Calculated properties

When Mo2SSe2Te (P21/m) (+2.4% biaxial strain in the (001) plane, other dimensions held) is calculated with LAK, the computed bandgap energy is 0.7 eV.
We ran PBEsol+D3(BJ) on AgAlSSe (Cc, #9) (under biaxial strain of +1.5% in the (010) plane, other dimensions fixed) and found that its computed bandgap energy is 1.4 eV.
When Cs2PbO3 (Cmc21) (-1% uniaxial strain along [001]) is calculated with AM05, the computed bandgap energy is 1.5 eV.
When Pt5HgP (P4/mmm, #123) is calculated with AM05, the computed bandgap energy is 0.0 eV.
When wurtzite AlP is calculated with PBEsol0, the computed bandgap energy is 3.5 eV. Experiment gives AlP (F-43m) a band gap of 2.52 eV.
When ScAlN2 (P3m1, #156) is calculated with PBEsol, the computed bandgap energy is 3.2 eV.
When In3GaTe4 (I422) is calculated with HSEsol, the computed bandgap energy is 0.5 eV.
When HfTi7Si8 (Fmmm, #69) is calculated with AM05, the computed bandgap energy is 0.0 eV.
When ZrPtS4 (P2/c, #13) (pressure: 2 GPa) is calculated with optB88-vdW, the computed bandgap energy is 0.7 eV.
We ran PBE on Sn3Ge4Te7 (C2/m, #12) (remark: doubtful: the gap is so narrow that the bands may be crossed or inverted) and found that its computed bandgap energy is 0.1 eV.
We ran PBE+D3(BJ) on YTaSe2Te2 (P-6m2, #187) and found that its computed bandgap energy is 0.0 eV.
When GeCN2O (P2_1, #4) (shear strain of +0.75% between the [100] and [010] directions) is calculated with HSE06@PBE, the computed bandgap energy is 5.4 eV.
When SnC2O6 (C2, #5) is calculated with HSE06@PBE, the computed bandgap energy is 4.6 eV.
We ran PBEsol on WMo3Ir2Pt2 (Pmm2, #25) (+3.6% [010] uniaxial strain, lateral dimensions fixed) and found that its computed bandgap energy is 0.0 eV.
We ran HSE06 on Sc8InGaAl2N12 (P-1) (-4.5% biaxial strain in the (001) plane, other dimensions held) and found that its computed bandgap energy is 1.7 eV.
When β-Mg3As2 (P-3m1) is calculated with WC, the computed bandgap energy is 0.9 eV. As measured, Mg3As2 (cubic, Ia-3) has a band gap of 2.6 eV.